First-principles data

According to HISS, the In$_{\mathrm{Zr}}$ defect in monoclinic ZrO$_{2}$ (space group P2$_{1}$/c) (total spin moment of 2 μB in the +1 charge state and 1 μB in the 0 charge state) (remark: the same atoms are lower as another defect; the host itself traps this carrier about as well; this method missed its lab check) has a (+/0) defect level above the top of the valence band of 0.97 eV and a donor ionization energy (+/0) of 5.16 eV.

At the rev-vdW-DF2 level, H interstitial inside the layer of free-standing monolayer 2H-WS$_{2}$ (remark: the same atoms are lower as another defect; such values missed their lab check) shows a (+/0) defect level above the top of the valence band of 1.25 eV, a donor ionization energy (+/0) of 0.61 eV and a vacuum-aligned ε(+1/0) of -4.68 eV.

According to rev-vdW-DF2, Zn_Ge in free-standing puckered monolayer GeSe (remark: an unsure charge correction; its spin or shape changed in this method; such values missed their lab check) has a (2+/0) defect level above the top of the valence band of -0.89 eV, a (2+/0) defect level below the bottom of the conduction band of 2.08 eV and a vacuum-aligned ε(+2/0) of -5.61 eV.

According to G0W0 from r2SCAN + r2SCAN relaxation energies, the Pb$_{\mathrm{Al}}$ defect in CuAu-ordered Ga$_{0.5}$Al$_{0.5}$As (space group P$\bar{4}$m2) (ordered alloy) (remark: spin-orbit coupling matters here, and is left out; a charge may not be stable; not converged with the cell's size; not checked against measurements) has an acceptor ionization energy (0/−) of 1.91 eV.

According to r2SCAN+rVV10, a vacancy of Se in free-standing monolayer MoSSe (Janus 2H) (remark: such values missed their lab check) has an acceptor ionization energy (0/−) of 1.40 eV, a (0/−) defect level below the bottom of the conduction band of 0.27 eV and a vacuum-aligned ε(0/-1) of -4.48 eV.

According to HSE06 on r2SCAN geometries, amorphous SiO$_{2}$ with one added Pb atom (most stable site in each amorphous cell, cell-averaged) (remark: not checked against measurements; a learned potential made the glass) has a (2+/+) defect level above the top of the valence band of 3.43 eV and a (+/0) defect level above the top of the valence band of 4.86 eV.

At the dielectric-dependent range-separated hybrid r2SCAN level, C_Sn point defect in suspended monolayer 1T-SnS$_{2}$ (remark: one charge is never the lowest in HSE06 (negative U); such values missed their lab check) shows a (2+/+) defect level above the top of the valence band of 1.52 eV, a (2+/+) defect level below the bottom of the conduction band of 2.06 eV, a vacuum-aligned ε(+2/+1) of -6.50 eV, a (+/0) defect level above the top of the valence band of 1.04 eV, a donor ionization energy (+/0) of 2.55 eV and a vacuum-aligned ε(+1/0) of -6.99 eV.

According to hybrid DFT (HSE06), nickel-doped penta-PdSe$_{2}$ monolayer, nickel on the palladium site, free-standing (remark: a charge is only barely stable; such values missed their lab check) has an acceptor ionization energy (0/−) of 2.19 eV, a (0/−) defect level below the bottom of the conduction band of 0.03 eV and a vacuum-aligned ε(0/-1) of -3.79 eV.